Calculated properties

| formula | symmetry | method | remark | mean electron mass [m_e] |
|---|---|---|---|---|
| MgAg2SiS4 | I-42m | DFT-r2SCAN | - | 0.25 |
| ScIn2BN4 | C2/m | DFT-r2SCAN | - | 0.15 |
| Cu2ZnI4 | I-42m | DFT-r2SCAN | - | 0.27 |
| Ca2AgO6I | R3 | r2SCAN-L | - | 0.51 |
| Mg2In3GaO8 | R-3m | DFT (LDA) | - | 0.26 |
| GaAlB2N4 | Cm | DFT-PBEsol | - | 0.44 |
| CsBrF2 | R-3m | DFT-PBEsol | - | 1.21 |
| HfGeS4 | I4_1/a | DFT-r2SCAN | - | 0.26 |
| LaInTe2 | R3m | vdW-DF | - | 0.77 |
| Al5AsSb4 | R3m | DFT-r2SCAN | - | 0.15 |
| Mg2ZrO4 | Imma | DFT-r2SCAN | - | 1.21 |
| RbAu3Te2 | P-3m1 | WC | - | 0.52 |
| CaLaSbTe | R3m | MVS | - | 0.33 |
| Al5As2Bi3 | R3m | DFT-HSE06 | - | 0.05 |
| KNaHOCl | Pm | r2SCAN+D3(BJ) | - | 0.46 |
| InBiS2 | R3m | DFT (LDA) | doubtful | 0.24 |